Simulation summary

Task: estimate the LDA result for a 2D form of monoclinic Al2Te5 in C2/m (N = 2 layers).
Answer: theoretical E_gap 1.05 eV

Q: What does optPBE-vdW give for the (110) surface of K2LiInAs2 in Cmce (9.9 Å film)?
A: The theoretical E_gap is 0.70 eV.

Task: estimate the sX-LDA result for a (11-20)-oriented slab of RbBS2 (t ≈ 8 Å, outermost Rb atoms replaced with K).
Answer: theoretical E_gap 3.47 eV

Task: estimate the HISS result for a 2D form of rhombohedral HfSn2Se6 in R-3 (N = 2 layers).
Answer: theoretical E_gap 1.44 eV

Task: estimate the PBEsol result for the (010) surface of La5YSb6 in C2/m (20.4 Å film).
Answer: theoretical E_gap 0.00 eV

Q: What does HSE06+D3(BJ) give for GeTeSe in P21/c?
A: The theoretical E_gap is 0.89 eV.

Task: estimate the HSE06 result for a (100)-oriented orthorhombic CaAuIn surface in Pnma (14.6-Å-thick slab).
Answer: theoretical E_gap 0.00 eV

Task: estimate the HSE12s result for a (11-20)-oriented trigonal SrInAlGe2 surface in P3m1 (4.4-Å-thick slab).
Answer: theoretical E_gap 0.83 eV

Q: What does LDA give for the (100) surface of Pt2CuGa in I4/mmm (7.9 Å film)?
A: The theoretical E_gap is 0.00 eV.

Q: What does TASK give for a (001)-oriented monoclinic ThTlTe2Br surface in P21/m (9.1-Å-thick slab)?
A: The theoretical E_gap is 2.88 eV.

Q: What does WC give for Zr5Ru4Cu in P4/mmm?
A: The theoretical E_gap is 0.00 eV.

Task: estimate the HSE12 result for Tl2GeF6 in P-3m1.
Answer: theoretical E_gap 6.31 eV

Task: estimate the HISS result for tetragonal Nb4Sn3 in I4/mmm.
Answer: theoretical E_gap 0.00 eV

Q: What does sX-LDA give for a (010)-oriented monoclinic Ga2SSeTe surface in Cc (10.3-Å-thick slab)?
A: The theoretical E_gap is 1.37 eV.

Q: What does HISS give for the (111) face of K2PtCl6-type potassium hexachlorotitanate(IV) (16.9-Å-thick slab)?
A: The theoretical E_gap is 4.19 eV.

Q: What does optB88-vdW give for a (100)-oriented tetragonal Ir5Rh4 surface in I4/mmm (4.0-Å-thick slab)?
A: The theoretical E_gap is 0.00 eV.

Q: What does r2SCAN+rVV10 give for triclinic SbSe2 in P-1?
A: The theoretical E_gap is 0.88 eV.

Task: estimate the HSE06 result for the (110) surface of CdSn4Te5 in I4 (13.9 Å film) (remark: doubtful).
Answer: theoretical E_gap 0.34 eV

Task: estimate the HISS result for tetragonal ScAg8 in I4/mmm.
Answer: theoretical E_gap 0.00 eV

Task: estimate the HSE06 result for a (10-11)-oriented slab of yttrium disilicide (t ≈ 8 Å, outermost Si atoms replaced with Ga).
Answer: theoretical E_gap 0.00 eV

Task: estimate the SG4 result for monoclinic Ag3In2GaSe6 in C2/m.
Answer: theoretical E_gap 0.00 eV

Q: What does HSE06 give for a (110)-oriented tetragonal scandium monotelluride surface in P4/nmm (14.1-Å-thick slab)?
A: The theoretical E_gap is 0.00 eV.

Q: What does HSE06 give for hexagonal Ta4ZnGaC2 in P-6m2?
A: The theoretical E_gap is 0.00 eV.

Q: What does HSE06+D3(BJ) give for a 2D form of monoclinic germanium carbide in P2/m (N = 2 layers)?
A: The theoretical E_gap is 0.46 eV.

Task: estimate the HISS result for cubic BaSrUNiO6 in F-43m.
Answer: theoretical E_gap 4.26 eV

Task: estimate the HSE06 result for a (110)-oriented cubic K2Pt surface in Fm-3m (10.6-Å-thick slab).
Answer: theoretical E_gap 2.00 eV

Task: estimate the HSE06 result for triclinic ordered Ba2Zn0.75Hg0.25As0.5P1.5 in P1.
Answer: theoretical E_gap 1.02 eV

Q: What does HSE06 give for triclinic ordered Ta0.25Nb0.75P2 in P1?
A: The theoretical E_gap is 0.00 eV.

Task: estimate the HSE06 result for tetragonal Ta2Ni4AlGe5 in I4/mmm.
Answer: theoretical E_gap 0.00 eV

Task: estimate the r2SCAN+rVV10 result for the (11-20) surface of FrPbCO3F in P-6m2 (13.5 Å film) (remark: doubtful: the cells may differ in a second way, such as a distortion that only some of them made, so their differences needn't come from the stated change).
Answer: theoretical E_gap 3.81 eV

Q: What does PBEsol give for a (110)-oriented tetragonal Ca3MgIn4 surface in P4/mmm (10.5-Å-thick slab)?
A: The theoretical E_gap is 0.00 eV.

Q: What does HSE12s give for a (100)-oriented monoclinic ordered InAs0.4Sb0.6 surface in C2/m (11.9-Å-thick slab)?
A: The theoretical E_gap is 0.00 eV.
When bulk InAs0.4Sb0.6 (alloy, F-43m) is measured, the optical gap is 0.1 eV (298 K, approximate composition of gap minimum; may be raised by Moss-Burstein shift, optical absorption).